DFT results

## Ti₂Fe₂RhPdAl₂ (P4̄m2, No. 115)
PBEsol results
remark: doubtful
net magnetic moment μ: 0.03 μB per atom